Computed values

CrBiSe₃ (space group P2₁/m), temperature: 300 K by r2SCAN+rVV10 => lattice thermal conductivity within one 100 nm grain (a) 2.4 W/(m K), lattice thermal conductivity within one 100 nm grain (b) 4.3 W/(m K), lattice thermal conductivity within one 100 nm grain (c) 0.37 W/(m K)